Simulation summary

Within r2SCAN+rVV10, Ba/Hf co-doped CaTiO3 perovskite (4 Ba replacing Ca and 4 Hf replacing Ti per 8 f.u.) (SQS, no configurational averaging, zero stress, space group: P1) (remark: not checked against measurements) is found to have an average bond length at the Hf sites of 2.069 Å, a shortest Hf bond length of 2.003 Å, an effective number of neighbours coordinating hafnium of 5.9, a largest deviation of Hf from its ideal lattice site of 0.13 Å and a largest deviation of O from its ideal lattice site of 0.54 Å.